Computed values

Calculations on Ni2AuSn4 intermetallic (space group No. 166) (single-crystalline, specularity parameter p = 0, average over crystal orientations) with PBEsol + a Boltzmann size-effect model (remark: not checked against measurements; its bulk resistivity comes from a calculation that missed its lab check) yield a resistivity at 295 K for a film thickness of 5 nm of 26.0 μΩ-cm, a resistivity at 295 K for a film thickness of 10 nm of 19.1 μΩ-cm, a resistivity at 295 K for a film thickness of 20 nm of 15.3 μΩ-cm and a resistivity at 295 K for a film thickness of 50 nm of 13.0 μΩ-cm.

Calculations on CaNiIn4 intermetallic (space group No. 63) ((101) surface orientation, in-plane transport direction orthogonal to [10-1], no grain boundaries, purely diffuse surface scattering) with r2SCAN + a Boltzmann size-effect model (remark: not checked against measurements; its bulk resistivity comes from a calculation that missed its lab check) yield a resistivity at 295 K for a film thickness of 5 nm of 40.3 μΩ-cm, a resistivity at 295 K for a film thickness of 10 nm of 31.2 μΩ-cm and a resistivity at 295 K for a film thickness of 20 nm of 26.2 μΩ-cm.

Calculations on Ca2Pt2Cd intermetallic (space group No. 71) (single-crystalline, specularity parameter p = 0, average over crystal orientations) with PBEsol + a Boltzmann size-effect model (remark: not checked against measurements; its bulk resistivity comes from a calculation that missed its lab check) yield a resistivity at 295 K for a film thickness of 5 nm of 25.7 μΩ-cm, a resistivity at 295 K for a film thickness of 10 nm of 18.6 μΩ-cm, a resistivity at 295 K for a film thickness of 20 nm of 14.6 μΩ-cm and a resistivity at 295 K for a film thickness of 50 nm of 12.2 μΩ-cm.

With r2SCAN + a Boltzmann size-effect model, we obtain for the niobium boride Nb5B6 (space group No. 65) ((111)-oriented top face, current lying in the (111) plane and normal to [10-1], single-crystalline, specularity p = 0, a axis shorter than b) (remark: not checked against measurements; its bulk resistivity comes from a calculation that missed its lab check) a resistivity at 295 K for a film thickness of 5 nm of 22.5 μΩ-cm, a resistivity at 295 K for a film thickness of 10 nm of 17.4 μΩ-cm and a resistivity at 295 K for a film thickness of 20 nm of 14.7 μΩ-cm.